Q: What does r²SCAN+rVV10 give for substitutional Al on the Co site (AlCo) in L10 CoPt (sublattice concentration 1/16)?
A: The DOS near EF (about ±0.4 eV) is 0.744 states/eV per atom, the spin polarization around the Fermi energy is -62.19 %, the net μ_spin per cell is 36.83 Bohr magnetons and the maximum site-projected spin moment is 2.226 Bohr magnetons.

Q: What does r²SCAN give for Zn substituting for Cu in Hf4PdCu (Cmmm) (1 in 6)?
A: The DOS near EF (about ±0.4 eV) is 0.581 states/eV per atom.